Within HISS, C_i near the a-HfO2/a-InGaZn4O7 interface (on the amorphous InGaZn4O7 side of interface 2 at 1.7 Å, 3 O neighbours in the +4 state and 2 O + 1 Zn in the +2 state) (remark: one site in one model; shallow levels aren't counted) is found to have a charge state stable throughout the band gap of amorphous InGaZn4O7 of 4 e.